Crystal & Symmetry & System & Theory & Result \\
\hline
Co1−xPtx (x = 0.254) & Fm-3m, no. 225 & random solid solution & r2SCAN & mixing enthalpy ΔH_mix -29.0 meV per atom; interaction parameter of mixing Ω_mix -0.153 eV per shared site; net spin moment m_s 1.51 Bohr magnetons per atom; ρ_calc 12.8 g/cm³; V/V_Vegard − 1 2.2 % \\
Pt2Al2.25In0.75 & P-3m1, no. 164 & random solid solution & r2SCAN & mixing enthalpy ΔH_mix 42.5 meV per atom; interaction parameter of mixing Ω_mix 0.378 eV per shared site; ρ_calc 10.46 g/cm³; V/V_Vegard − 1 0.7 % \\